Calculated properties

crystal & symmetry & system & functional & remark & result \\
\hline
corundum (Al$_{2}$O$_{3}$) & - & pair made of a H interstitial defect and a C dopant on an O site, total magnetization (μB): 1 for q = 0, 0 for q = -1 & DD-r2SCAN & - & mass-weighted displacement ΔQ between charge states 0 and -1 1.62 amu^½ Å; maximum displacement of any atom between the q = 0 and q = -1 geometries 0.58 Å \\
a-SiO$_{2}$ surface at a coverage of 4.1 OH/nm² & - & band of the O-H stretch of hydrogen-bonded OH bonded to Si (the lower in wavenumber of 2 such; one mode per cell) at the reacting site before the step O-H* + O-Hf(OH)3* → (O)2Hf(OH)2* + H2O (earlier: HfCl4 binds at O-H and loses Cl as HCl, then H2O replaces the grafted group's Cl with OH, releasing HCl (three times)), A$_{cell}$ = 1.5 nm² & r2SCAN+rVV10 & such values missed their lab check in r2SCAN+rVV10; one small patch, and a learned potential made the glass; rough for a hydrogen-bonded group & band position with Morse anharmonic correction 2824 cm^-1 \\
bare m-HfO$_{2}$($\bar{1}$11) surface & - & ligand transfer O* + Hacnac → O-H* + acnac* (acnac = 4-iminopent-2-en-2-olate), which hands acnac to a top Hf atom (originally bonded to 6 O), A = 1.31 nm² per surface cell & transition-state theory on r2SCAN+rVV10 & not checked against measurements; the barrier may be largely the molecule's release from another site & log10 of the rate constant (s⁻¹) from the adsorbed state at 150 °C 9.5; log10 of the rate constant (s⁻¹) from the adsorbed state at 250 °C 10.1; log10 of the rate constant (s⁻¹) from the adsorbed state at 350 °C 10.5 \\
4H-SiC & - & pair made of a vanadium dopant on a Si site and a Sc dopant on a Si site, ground-state structure at each charge state q & r2SCAN meta-GGA & not checked against measurements & relaxation volume of the defect with charge -1, electron chemical potential at the VBM 13.5 Å^3; V$_{rel}$ (q = -1, E$_{F}$ = CBM) 13.2 Å^3; change in formation energy per unit tensile biaxial strain in the (001) plane for charge state -1 with the Fermi level at the valence band maximum -365 meV/%; dE_f/dε for uniaxial stress ∥ [100] (ε > 0 in tension, q = -1, E$_{F}$ = E$_{VBM}$, min. over orientations) -166 meV/%; formation energy change per unit tensile strain under [100] uniaxial stress, highest value over orientations, q = -1, E$_{F}$ at the valence band maximum -115 meV/% \\
bare Ru(0001) & - & band of the in-plane vibration of H bonded to three Ru (the lower in wavenumber of 2 such; one mode per cell) at the reacting site after the step C5H5* → C5H4* + H* (earlier: Cp is adsorbed alone), 1.0 nm² cell & rev-vdW-DF2 & not checked against measurements; the product may have lower forms & out-of-plane IR intensity per cell 0.0 km/mol \\
Al(C$_{2}$H$_{5}$)$_{2}$F* → Al(C$_{2}$H$_{5}$)$_{2}$* + F* on the Al-terminated Ni$_{2}$Al$_{3}$(10$\bar{1}$1) surface & - & - & RPBE//rev-vdW-DF2 & - & barrier height from the adsorbed reactant to the transition state 0.58 eV; transition-state level on the energy profile, with the gas-phase reactant as zero -0.45 eV \\
bulk Ga2O3 & C2/m & etch reaction 1/2 Ga2O3(s) + 3 Hdmae(g) → Ga(dmae)3(g) + 1.5 H2O(g) (dmae = 2-dimethylaminoethoxide) & ωB97M-V//r2SCAN+rVV10 & only r2SCAN+rVV10 has a lab check's verdict & total reaction energy per atom removed 0.43 eV \\